DFT results

β-Si$_3$N$_4$(0001) with 6.0 × 10¹⁴ OH/cm² and 6.0 × 10¹⁴ NH/cm², etch step (*N)2(*NH)Si(OH) + HF(g) → (*N)2SiF(OH)···*NH2 (HF adding across the Si-N back bond (to *NH), with a neighbouring group of the surface as the proton's relay), 1.50 nm² cell / r2SCAN+rVV10 (remark: the surface is metastable, as it has a lower form) / zero-point correction to the activation barrier (from the adsorbed state) 0.05 eV / zero-point correction to the transition-state energy (relative to the separated reactants) 0.12 eV / zero-point correction to the adsorption energy before reaction 0.07 eV / zero-point correction to the reaction energy (from the separated reactants to the product) 0.13 eV
V_O near the a-HfO$_2$/a-InGaZnO$_4$ interface, 0.0 Å into the amorphous HfO2 from interface 1 / TASK (remark: one site in one model; shallow levels aren't counted; includes a wider rearrangement of the stack; a lower structure may be missing) / stable charge across the gap of amorphous InGaZnO4 2 e
H$_{12}$Si$_{108}$ model of a-Si:H with 10% H, reaction Si-Si + HF → Si-F + H-Si of one molecule with one Si-Si bond, at one 2.37 Å bond picked as typical, with the attacked Si bonded to 4 Si, and the leaving Si to 4 Si at angles of 90°, 96° and 116° to the bond / PBE0-D3(BJ) on r2SCAN+rVV10 geometries (remark: barely checked against measurements; a learned potential made the glass; some cells of the glass have a lower form; probably about 0.2 eV too low, to judge by coupled cluster on molecules; the highest of 2 saddles) / transition-state energy (relative to the free gas and the empty glass) 1.45 eV
electron-induced dipolar dissociation of gaseous CF$_3$NF$_2$ into F⁻ and NF$_2$CF$_2$⁺, parent molecule: pentafluoromethylamine / ωB97M-V//ωB97X-D3(BJ) (remark: not checked against measurements) / thermochemical threshold energy at 0 K 10.69 eV
Si(nPr)Cl3 adsorbed on α-cristobalite SiO2(101) with 4.9 single silanols per nm², coverage 0.61 per nm², intact / HSE06-D3//r2SCAN+rVV10 (remark: the same calculation in r2SCAN+rVV10 missed its lab check) / adsorption energy (negative if bound) -0.71 eV
gaseous CFI⁺, doublet, cation of: fluoroiodomethylene / ωB97X-D3(BJ) / zero-point energy 0.154 eV
additional O atom in a-Ti$_{37}$Al$_{27}$C$_{36}$, in one cell, at the highest saddle of the easiest endless path, with nearby atoms Al 1.75, Al 1.79, Ti 1.98 Å away / DFT (r2SCAN) (remark: a learned potential made the glass) / imaginary vibrational frequency of O in the fixed host (lowest of three modes) 85 cm⁻¹ / vibrational frequency of O in the fixed host (middle of three modes) 420 cm⁻¹ / vibrational frequency of O in the fixed host (highest of three modes) 722 cm⁻¹
Sn-doped GaN (P63mc, 2.78% of Ga sites substituted, 1.2×10²¹ cm⁻³), periodic array of neutral dopants, at the undoped r2SCAN lattice, no spin-orbit coupling / LAK on r2SCAN geometries (remark: not checked against measurements) / number of free electrons per dopant 1
reaction Ta(CH3)* + H* → Ta* + CH4* on N-terminated ε-TaN(10-11) / r2SCAN+rVV10//rev-vdW-DF2 (remark: the same calculation in rev-vdW-DF2 missed its lab check; the saddle is only one stage's, and another may be higher; DFT didn't follow the whole path) / activation barrier from the separately adsorbed reactants 1.79 eV
a-InGaZnO$_4$ (cooling rate 270 K/ps), In atom (bonded to 6 O; 3.83 Å from the defect) at an O vacancy holding one H (charge -1; as H on metal; the missing O was bonded to 1 In, 1 Ga and 2 Zn; nearest metals Zn at 1.7 Å, Zn at 1.8 Å, Ga at 1.8 Å, In at 2.6 Å and Zn at 3.3 Å) / HSE06 on r2SCAN geometries (remark: such values missed their lab check, which had only other elements; a learned potential made the glass; it may ionize in a larger cell; metals trap two of the electrons, and in HSE06 such forms are almost never as stable as charge +1) / quadrupole coupling C_Q of ¹¹⁵In -197 MHz
the gas-phase addition RuO4 + NH3 → RuO2(NH2O)(OH) / ωB97M-V//ωB97X-D3(BJ) (remark: not checked against measurements; part of the path wasn't followed, so the barrier may be higher) / activation enthalpy at 298 K (from separated reactants, singlet path) 76.9 kJ/mol
alpha-Al$_2$O$_3$, substitutional Ge impurity at the Al site paired with an O monovacancy, charge -1 / DFT (r2SCAN) (remark: such values missed their lab check) / initial-state O 1s binding-energy shift from the perfect crystal (mean over 2 atoms 2.4 Å from the defect's centre) -0.70 eV / initial-state O 1s binding-energy shift from the perfect crystal (one atom 2.5 Å from the defect's centre) -0.88 eV / initial-state O 1s binding-energy shift from the perfect crystal (one atom 2.6 Å from the defect's centre) -1.05 eV / initial-state O 1s binding-energy shift from the perfect crystal (one atom 2.7 Å from the defect's centre) -0.11 eV / initial-state O 1s binding-energy shift from the perfect crystal (mean over 2 atoms 2.8 Å from the defect's centre) -0.23 eV / initial-state O 1s binding-energy shift from the perfect crystal (one atom 2.9 Å from the defect's centre) -0.35 eV
transition state of the gas-phase abstraction Rh(EtCp)(chd) + H → Rh(cyclo[C(CHCH3)CHCHCHCH])(chd) + H2, doublet path; chd: 1,3-cyclohexadiene / ωB97X-D3(BJ) / C-H distance (breaking bond) 1.28 Å / C-H Mayer bond order (breaking bond) 0.56 / H-H distance (forming bond) 1.02 Å / H-H Mayer bond order (forming bond) 0.41
reaction Nb(CH$_3$)$_3$Cl$_2$(g) + SiH$_4$(g) → Nb(SiH$_3$)(CH$_3$)$_3$Cl(g) + HCl(g) / transition-state theory with Eckart tunneling on ωB97M-V//ωB97X-D3(BJ) (remark: not checked against measurements) / log10 of the rate constant in cm³ molecule⁻¹ s⁻¹ (100 °C, high-pressure limit) -37.5 / log10 of the rate constant in cm³ molecule⁻¹ s⁻¹ (200 °C, high-pressure limit) -32.2 / log10 of the rate constant in cm³ molecule⁻¹ s⁻¹ (300 °C, high-pressure limit) -28.7 / log10 of the rate constant in cm³ molecule⁻¹ s⁻¹ (400 °C, high-pressure limit) -26.2
zinc-blende BP, substitutional S impurity at the P site, charge +1, no free-carrier scattering, 1e20 defects/cm³, 300 K, relaxation-time approximation / r2SCAN + T-matrix and Boltzmann transport (remark: this method missed its lab check on dopants that give free carriers) / phonon frequency (below which 50% of the heat is carried) 5.4 THz / phonon mean free path (below which 50% of the heat is carried) 610 nm
wz-Al$_{0.67}$Sc$_{0.33}$N with a cation-site La concentration of 8.33%, (0001) film at +1% biaxial strain, one quasi-random Al28Sc16La4N48 cell / r2SCAN+rVV10 (remark: not checked against measurements) / static permittivity perpendicular to c (at fixed strain) 11.36 / static permittivity along c (at fixed strain) 15.72
amorphous In-Ga oxide (In:Ga = 2:1), Ga atom (bonded to 4 O; 3.36 Å from the defect) at an O vacancy (charge +2; the missing O was bonded to 3 In and 1 Ga; nearest metals Ga at 2.1 Å, In at 2.4 Å, In at 2.6 Å, Ga at 3.2 Å and In at 3.3 Å) / DFT (r2SCAN) (remark: such values missed their lab check; a learned potential made the glass) / quadrupole coupling C_Q of ⁷¹Ga 24.9 MHz / field-gradient asymmetry η 0.12
monoclinic Hf$_{0.5}$Zr$_{0.5}$O$_2$, space group P21/c, with Y on 6.25% and Ta on 6.25% of cation sites, stress-free, one quasi-random Hf14Zr14Y2Ta2O64 cell / DFT (r2SCAN) / mean static permittivity (at fixed strain) 19.4 / lowest principal static permittivity (at fixed strain) 15.9 / middle principal static permittivity (at fixed strain) 20.3 / highest principal static permittivity (at fixed strain) 22.0
gas-phase ion-pair formation e⁻ + Ru(allyl)Br(CO) → Ru(allyl)(CO)⁺ + Br⁻ + e⁻ / B2GP-PLYP-D3(BJ)//ωB97X-D3(BJ) (remark: not checked against measurements) / thermochemical threshold energy at 0 K 7.37 eV
clean (110) facet of Mo, MoO2Cl2 adsorbed on a full inhibitor layer of isopropanol (bound by iPrOH → C3H7O* + ½ H2; 3.9 per nm²), 1.54 nm² cell / transition-state theory on r2SCAN+rVV10 (remark: not checked against measurements; with estimated vibrations) / Arrhenius activation energy of molecular desorption (400 °C) 1.04 eV / log10 of the prefactor of molecular desorption in s⁻¹ (400 °C) 18.2 / log10 of the rate constant of molecular desorption in s⁻¹ (250 °C) 8.1 / log10 of the rate constant of molecular desorption in s⁻¹ (400 °C) 10.4 / log10 of the rate constant of molecular desorption in s⁻¹ (550 °C) 11.8
uncovered (111) face of aluminum, Cl atom (in Cl2MoO2; bonded to Mo, and to Al of the surface) of reacted MoO2Cl2 (split into ClMo (on Al), 2 × O (on Al) and Cl (on Al)), coverage 0.91 per nm² / r2SCAN on r2SCAN+rVV10 geometries (remark: other products may be lower) / Bader charge of Cl (ground state) -0.79 e / Bader charge of Cl (with the core hole, counting its charge) -0.07 e / adsorbate's gain of Bader electrons with the core hole (which overstates the charge transfer) 0.59
aqueous cleavage of the Si-O bond of Si(OH)3-OAl(OH)3⁻ (a cluster model of a silicate of Al) by HF, 3 further explicit waters, etchant at 1 mol/L, associative path / ωB97M-V/C-PCM//B3LYP-D4 (remark: this method missed its lab check; includes the metal's uptake of water; the metal may hold too few waters; forms with a further bridge, which can be much lower, were left out) / Gibbs energy of the product complex relative to the separated reactants (25 °C) -3.8 kJ/mol
transformation of H$_2$O plus Si(OH)(OSiH$_3$)$_2$(NHSiH$_3$) into SiH$_3$(NH$_2$) plus Si(OH)$_2$(OSiH$_3$)$_2$ under aqueous conditions, undissociated molecules at 1 mol/L in pure water, no explicit solvent / ωB97M-V/C-PCM//B3LYP-D4 (remark: checked against only a few measurements) / Gibbs energy of reaction at 25 °C -40.8 kJ/mol
hexagonal 2H-WS$_2$ (P63/mmc) with S sites 1.56% occupied by Cl (5.7×10²⁰ dopants/cm³), bulk layered crystal, periodic array of neutral dopants, at the undoped r2SCAN+rVV10 lattice, no spin-orbit coupling / TASK on r2SCAN+rVV10 geometries (remark: not checked against measurements; its carriers are neither clearly free nor bound) / magnetic moment per dopant 0.91 μB / magnetic moment on Cl 0.04 μB / magnetic moment on Cl's neighbors 0.62 μB
t-phase Hf$_{0.5}$Zr$_{0.5}$O$_2$ (P42/nmc) with 6.25% Y (cation-site basis) and 1.56% compensating O vacancies (O-site basis), clamped to the polar phase's (001) plane at -3% biaxial strain, in its own lowest orientation, one quasi-random Hf15Zr15Y2O63 cell / r2SCAN+rVV10 / mean Born effective charge of Y 3.98 e / mean Born effective charge of Hf 5.29 e / mean Born effective charge of Zr 5.40 e / mean Born effective charge of O -2.67 e
Cu$_3$AsS$_4$ [P$\bar{4}$3m], r2SCAN structure / r2SCAN + spin-orbit coupling + Boltzmann transport with a constant relaxation time (remark: the same calculation in r2SCAN missed its lab check on Hall coefficients for a constant mean free path; the mean Hall coefficient's sign depends on the scattering that is assumed) / ordinary weak-field Hall coefficient at 295 K (negative if electron-like) -5.27 ×10⁻¹⁰ m³/C
4H-SiC [P6$_3$mc], substitutional O impurity at the C site, 4H polytype, hexagonal (h) C site, charge +2, no free-carrier scattering, averaged over directions / PBEsol (partly with r2SCAN force constants) + T-matrix and Boltzmann transport (remark: the same calculation in r2SCAN missed its lab check on dopants that give free carriers; the defect's scattering is probably a little low) / threshold defect concentration (lowering the lattice thermal conductivity at 300 K by 10%) 8.4e+18 cm⁻³ / threshold defect concentration (lowering the lattice thermal conductivity at 300 K by 50%) 1.6e+20 cm⁻³
reaction (Cp)* → CHCHCHCHCH* on Si-terminated CoSi2(111) / rev-vdW-DF2 (remark: this method missed its lab check) / activation barrier from the adsorbed reactant 0.92 eV
surface decomposition of SiH$_2$I$_2$* to SiH$_2$I* + I* on the Si termination of TaSi$_2$(10$\bar{1}$2) / rev-vdW-DF2 (remark: not checked against measurements; the surface itself rearranges) / reaction energy (each species adsorbed separately) -0.92 eV
an adlayer of atomic Ti on Si/Ti-terminated C54-TiSi2(131) (axes a < b < c), 1.11 nm² cell / rev-vdW-DF2 (remark: the surface itself rearranges; lies above a mixture of thinner and denser layers in rev-vdW-DF2; the program warned about an electronic state) / work function (5.4 per nm²) 3.52 eV / mean Bader charge per adsorbate (5.4 per nm²) 0.55 e / work function (7.2 per nm²) 3.79 eV / mean Bader charge per adsorbate (7.2 per nm²) 0.47 e
amorphous In-Ga-Zn oxide (In:Ga:Zn = 1:1:4), Ga atom (bonded to 4 O; 3.79 Å from the defect) at an O vacancy (charge 0; the missing O was bonded to 1 In, 1 Ga and 2 Zn; nearest metals Ga at 1.6 Å, Zn at 1.7 Å, In at 2.4 Å, Zn at 2.6 Å and Zn at 3.3 Å) / LAK on r2SCAN geometries (remark: such values missed their lab check; a learned potential made the glass) / quadrupole coupling C_Q of ⁷¹Ga 11.1 MHz
gaseous Cu(thd), name: (2,2,6,6-tetramethyl-3,5-heptanedionato)copper / B2GP-PLYP-D3(BJ)//ωB97X-D3(BJ) (remark: not checked against measurements) / vertical electron affinity 0.09 eV / adiabatic electron affinity 0.37 eV / anion vertical detachment energy 0.87 eV